bare TiN(100), reaction [C5H7O2]* + TiCl4 → Cl* + [C5H7O2]TiCl3* at a full inhibitor layer of acetylacetone (enol) (bound by Hacac → C5H7O2* + ½ H2; 3.4 per nm²), less one molecule per cell,, 1.78 nm² cell, gas at 10 Pa by transition-state theory on optB88-vdW//r2SCAN+rVV10 (remark: not checked against measurements; from a constrained structure, not a true saddle; the adsorbed precursor is ionized, so this holds only at about one per cell; the top may be a constrained point on the way into the layer; with estimated vibrations) -> log10 k_fwd (k_fwd in s⁻¹, adsorbed reactant) at 250 °C 6.8
W(110) (clean surface), reaction WOCl4 → WOCl3* + Cl* at a full inhibitor layer of (dimethylamino)trimethylsilane (bound by SiMe3(NMe2) → SiC5H14N* + ½ H2; 2.0 per nm²), less one molecule per cell,, A = 1.48 nm² per cell by rev-vdW-DF2//r2SCAN+rVV10 (remark: not checked against measurements) -> ΔE_r for forming the adsorbed products from the non-interacting reactants -6.09 eV
amorphous HfO2 surface with an OH density of 6.7 nm⁻², reaction O-H* + Hf(NO3)4 → O-Hf(NO3)3* + HNO3 at a full inhibitor layer of aniline (bound by aniline + OH* → C6H6N* + H2O; 4.2 per nm²), less one molecule per cell,, A = 1.19 nm² per cell by r2SCAN+rVV10 (remark: not checked against measurements; from a constrained structure, not a true saddle; one patch of a glass that a learned potential made) -> TS energy relative to separated reactants -0.41 eV, activation barrier relative to the adsorbed state 0.41 eV, change in transition-state energy due to the inhibitor (inhibited − uninhibited, most favorable site on each) 1.16 eV
amorphous SiO2 surface with an OH density of 4.1 nm⁻², reaction O-[C3H9Si]* + Si(OH)(OtBu)3 → O-Si(OtBu)3* + [C3H9Si]OH (Si(OH)(OtBu)3 = tris(tert-butoxy)(hydroxy)silane) at a full inhibitor layer of (dimethylamino)trimethylsilane (bound by SiMe3(NMe2) + H* → SiC3H9* + C2H7N; 2.8 per nm²), less one molecule per cell,, A = 1.45 nm² per cell by ωB97M-V//r2SCAN+rVV10 (remark: not checked against measurements; a higher saddle may lie on the way; one patch of a glass that a learned potential made; the slab has a lower form) -> TS energy relative to separated reactants 2.18 eV, activation barrier relative to the adsorbed state 3.21 eV
Si0.5Ge0.5(100):OH,H with OH on Si and H on Ge in each dimer, alternating sides along the row, tetrakis(dimethylamido)hafnium adsorbed on a full inhibitor layer of (dimethylamino)trimethylsilane (bound by SiMe3(NMe2) + H* → SiC3H9* + C2H7N; 3.3 per nm²), A = 1.22 nm² per cell by optB88-vdW//r2SCAN+rVV10 (remark: not checked against measurements; one random arrangement of the alloy) -> energy of molecular adsorption, with negative values meaning bound -0.82 eV
bare Ru(0001), reaction RuO4 → RuO3* + O* at a full inhibitor layer of octylphosphonic acid (bound by OctPO3H2 → PC8H18O3* + ½ H2; 5.7 per nm²), less one molecule per cell,, 1.57 nm² cell, gas at 10 Pa by transition-state theory on rev-vdW-DF2//r2SCAN+rVV10 (remark: not checked against measurements; a structure isn't fully relaxed; from a constrained structure, not a true saddle; other bonds change too; the adsorbed precursor is ionized, so this holds only at about one per cell; the reference layer relaxed to a lower form; the top may be a constrained point on the way into the layer; with estimated vibrations) -> Arrhenius parameter E_a for the rate constant from the adsorbed state at 250 °C 0.44 eV, log10 k_fwd (k_fwd in s⁻¹, adsorbed reactant) at 250 °C 7.8
bare Pnma-NiSi(010) (b < a, c), reaction [C4H9S]* + Hf(NMe2)4 → NMe2* + [C4H9S]Hf(NMe2)3 (Hf(NMe2)4 = tetrakis(dimethylamido)hafnium) at a full inhibitor layer of butanethiol (bound by BuSH → C4H9S* + H*; 4.4 per nm²), at a gas pressure of 10 Pa, in a 1.13 nm² simulation cell by transition-state theory on rev-vdW-DF2//r2SCAN+rVV10 (remark: not checked against measurements; crowded by its periodic images; from a constrained structure, not a true saddle; the final products' energy is unknown; the slab has a lower form; with estimated vibrations) -> common logarithm of the net per-site reaction rate in s⁻¹ at 150 °C, competition from other reactions ignored -53.6, common logarithm of the net per-site reaction rate in s⁻¹ at 250 °C, competition from other reactions ignored -44.7, common logarithm of the net per-site reaction rate in s⁻¹ at 350 °C, competition from other reactions ignored -38.7
wurtzite CoO(0001) with 5.7 bridging OH per nm² (a model of cobalt's native oxide), reaction C4H9O3P* + H* → C4H10 + O3P* at a full inhibitor layer of butylphosphonic acid (bound by BuPO3H2 → PC4H10O3* + H*; 2.8 per nm²), 1.40 nm² cell by transition-state theory on HSE06-D3(BJ)//r2SCAN+rVV10 (remark: r2SCAN+rVV10 missed its lab check on layers' densities and losses; other bonds change too) -> Arrhenius E_a,fwd at 250 °C 3.01 eV, log10 k_fwd (k_fwd in s⁻¹) at 250 °C -15.1
amorphous Si3N4 with 4.3 NH2 and 4.3 NH per nm², carrying the product of N-H* + MoCp2H2 → N-MoH2(C5H5)* + CpH, H2 adsorbed, 1.16 nm² cell, gas at 10 Pa by transition-state theory on ωB97M-V//r2SCAN+rVV10 (remark: not checked against measurements; includes a rearrangement of the surface; one patch of a glass that a learned potential made; the slab has a lower form) -> lg θ_eq for molecular adsorption at 250 °C, with no reactions considered -10.2
amorphous WO3, OH coverage 4.1 nm⁻² (native WOx model), MoCl5 adsorbed on a full inhibitor layer of 3-hexyne (bound by hexyne + H* → C6H11*; 2.7 per nm²), A = 1.46 nm² per cell by optB88-vdW//r2SCAN+rVV10 (remark: not checked against measurements; one patch of a glass that a learned potential made) -> energy of molecular adsorption, with negative values meaning bound -0.96 eV
Cu(111) (clean surface), reaction [CH3O3S]* + Hf(NMe2)4 → NMe2* + [CH3O3S]Hf(NMe2)3* (Hf(NMe2)4 = tetrakis(dimethylamido)hafnium) at a full inhibitor layer of methanesulfonic acid (bound by MeSO3H → CH3SO3* + ½ H2; 5.4 per nm²), at a gas pressure of 10 Pa, in a 1.48 nm² simulation cell by transition-state theory on optB88-vdW//r2SCAN+rVV10 (remark: not checked against measurements; a lower path may exist; a surface atom is drawn up, over an unknown barrier; an inhibitor lifts off the surface, over an unknown barrier; from a constrained structure, not a true saddle; includes a rearrangement of the surface; other bonds change too; the product can fall back, so it assumes a further step that takes 1 s; the reference layer relaxed to a lower form; the top may be a constrained point on the way into the layer; with estimated vibrations) -> common logarithm of the net per-site reaction rate in s⁻¹ at 150 °C, competition from other reactions ignored -5.2
bare CoSi2(111), ending in a Si-Co-Si trilayer versus amorphous SiO2 with 4.1 OH per nm², initial uptake of tricarbonyl(trimethylenemethane)ruthenium with no inhibitor, precursor partial pressure 10 Pa by transition-state theory on optB88-vdW//r2SCAN+rVV10 (no better than guessing on published processes) (remark: r2SCAN+rVV10 missed its lab check on sticking probabilities; first steps on ideal surfaces, not a film's selectivity; one patch of a glass that a learned potential made; the reference surface relaxed to a lower form; the slab has a lower form; this approach missed its lab check on selectivity; uptake on CoSi2(111) may be too high) -> decades of uptake selectivity, CoSi2(111) over SiO2, at 150 °C 4.6